DFT results

- hydroxyl-covered anatase TiO2(001) with a terminal OH density of 4.7 × 10¹⁴ cm⁻², surface O atom (bonded to Ti, and to Ti of the adsorbate; 0.3 Å above the adsorbate-free surface's top heavy atom) beside the adsorbed product of the step O-Ti(OtBu)3* + H2O → O-Ti(OH)(OtBu)2* + tBuOH (earlier: Ti(OtBu)4 binds at O-H and loses OtBu as tBuOH), coverage 0.78 per nm²: HSE06 ΔSCF on r2SCAN+rVV10 geometries (remark: its lab check passed, but had no case like this; the real surface's full reconstruction is left out; the product may have lower forms) O 1s BE (vs. E_vac of the adsorbate-free surface, one-point calibration to experiment) 535.42 eV, O 1s relative binding energy (substrate line set to zero) -0.34 eV
- surface step NO_ads → N_ads + O_ads on D0_23-ZrAl3(110) (Al-terminated): optB88-vdW//rev-vdW-DF2 (remark: not checked against measurements) ΔE_rxn (species adsorbed separately) -3.57 eV
- (-111) facet of monoclinic HfO2 hydroxylated to 2.3 terminal and 2.3 bridging OH sites per nm², band of the symmetric Hf-O stretch of OH bonded to two Hf (mixed with the bend of OH bonded to two Hf; Hf-O stretch of OH bonded to two Hf; 2 modes per cell) at the reacting site before the step O-H* + O-HfCl3* → (O)2HfCl2* + HCl (earlier: HfCl4 binds at O-H and loses Cl as HCl), 1.3 nm² cell: r2SCAN+rVV10 (remark: less sure, as it couples to atoms that were held) contrib. of named motion to band 49 %
- wurtzite aluminum nitride in P63mc, hafnium–hafnium complex (HfAl–HfAl), charge +1, spin 1/2, about Cs symmetry, nucleus: Hf with 4 N at 2.03 to 2.08 Å, part of the defect and with the most spin, mean of 2 alike: HSE (remark: hardly checked against measurements for such a metal; the orbital term is left out, and may be large; the isotropic part lacks core polarization) ¹⁷⁷Hf A-tensor eigenvalue of smallest magnitude 16.5 MHz, ¹⁷⁷Hf HFC principal value Aii (second largest in magnitude) 25.4 MHz, largest-magnitude principal value of the ¹⁷⁷Hf hyperfine tensor 95.5 MHz